First-principles data

Calculations on cubic Sc3AlN4 (P-43m) with LDA yield a CBM effective mass of 0.50 m_0.

With GFN1-xTB (tight binding), we obtain for trigonal ZrSi3C4 (P3m1) a CBM effective mass of 2.05 m_0.

Calculations on chalcopyrite beryllium silicon nitride (uniaxially strained by -0.8% along [001]) with PBEsol yield a CBM effective mass of 0.35 m_0.

With WC, we obtain for trigonal Ga3AlN4 (P3m1) a CBM effective mass of 0.21 m_0.

With LDA, we obtain for Ga8Se7S (Pm) a CBM effective mass of 0.12 m_0.

Calculations on trigonal HfSi3C4 (P3m1) with LDA yield a CBM effective mass of 0.40 m_0.

With PBE, we obtain for a 2D slab of CdSnBr6 a CBM effective mass of 1.46 m_0.

With WC, we obtain for ScInN2 (C2/m) a CBM effective mass of 0.23 m_0.

With PBE, we obtain for orthorhombic lead scandium tantalate (Pmm2) a CBM effective mass of 0.35 m_0.

With r²SCAN+rVV10, we obtain for Ge2SeTe (Pmn21) a CBM effective mass of 0.36 m_0.

Calculations on Mg6Sb3As (R-3m) with r²SCAN yield a CBM effective mass of 0.26 m_0.

Calculations on monoclinic lanthanum yttrium oxide (C2/m) ((001) biaxial strain, ε∥ = -3%, ε⊥ = 0) with mBJ yield a CBM effective mass of 2.27 m_0.

Calculations on monoclinic NaLi2Bi3S6 (C2/m) ((010) biaxial strain, ε∥ = +3%, ε⊥ = 0) with PBE yield a CBM effective mass of 0.26 m_0.

With r²SCAN, we obtain for cubic Cs3LuBr6 (Fm-3m) (external pressure of 1 GPa) a CBM effective mass of 0.38 m_0.

With rev-vdW-DF2, we obtain for monoclinic Ge4SSe3 (Pm) a CBM effective mass of 0.25 m_0.

With PBEsol, we obtain for MgO (Fm-3m) a CBM effective mass of 0.34 m_0.

Calculations on monoclinic CuSbCl4 (P2/m) with LDA yield a CBM effective mass of 0.64 m_0.

With rVV10, we obtain for wurtzite cadmium sulfide a CBM effective mass of 0.10 m_0. Experimentally, CdS (P63mc) has an electron mass of 0.21 m_e (average weighted mass).

With LAK, we obtain for BAl7N8 (P3m1) a CBM effective mass of 0.40 m_0.

With PBEsol, we obtain for orthorhombic Zr3GeO8 (Pmmm) a CBM effective mass of 0.33 m_0.

With LDA, we obtain for 4H-silicon carbide (P63mc) ((0001) biaxial strain, ε = +2%) (remark: doubtful: the result may have an error that comes from the set-up or the analysis) a CBM effective mass of 0.34 m_0. In the lab, unstrained SiC (4H, P63mc) shows an electron mass of 0.4 m_e (per valley with 3 valleys, used for Richardson constant on (0001)).

With LDA, we obtain for AgCuCl2 (P3m1) (+1.2% biaxial strain in the (0001) plane) a CBM effective mass of 0.18 m_0.

Calculations on rhombohedral TlGeI3 (R3m) with r²SCAN yield a CBM effective mass of 0.33 m_0.

Calculations on LuAgTa4O12 (P-1) with vdW-DF-C09 yield a CBM effective mass of 1.45 m_0.